DFT results

* Cl₂CoCrF₂ (space group Cmmm): DFT (LDA) volume 13.8 Å^3/atom
* Bi₂GeS₈Sb₂Sn (space group P2): MACE-MPA-0 (machine-learned potential) volume 26.1 Å^3/atom